alpha-Al2O3 (space group R-3c), Cr on Al's site, charge -1, 4 unpaired electrons; DFT (PBEsol) (remark: sensitive to a small gap between the defect's levels); stretching force constant between Cr and O (the 2 nearest O): 9.1 eV/Å²; stretching force constant between Cr and O (the 3rd nearest O): 5.7 eV/Å²; stretching force constant between Cr and O (the 4th nearest O): 4.2 eV/Å²; stretching force constant between Cr and O (the 5th nearest O): 3.8 eV/Å²; stretching force constant between Cr and O (the 6th nearest O): 2.8 eV/Å²